Computed values

When Ni(CO)4 adsorbed on Ni/Si-terminated NiSi(111) precovered with 2.6 H per nm² (1.16 nm² cell) is calculated with rev-vdW-DF2 (remark: an adsorbed state may be short-lived), the shortest bond from adsorbate Ni to surface Si is 2.48 Å, the shortest bond from adsorbate Ni to surface Ni is 2.54 Å, the shortest bond from adsorbate C to surface Ni is 1.84 Å, the longest Ni-C bond length within the adsorbate is 2.09 Å and the longest C-O bond length within the adsorbate is 1.17 Å.
We ran rev-vdW-DF2 on adsorbed Ni(NO) on Si-terminated NiSi2(111) and found that its shortest bond from adsorbate Ni to surface Si is 2.39 Å, its shortest bond from adsorbate Ni to surface Ni is 2.68 Å, its Ni-N bond length within the adsorbate is 1.70 Å and its N-O bond length within the adsorbate is 1.16 Å.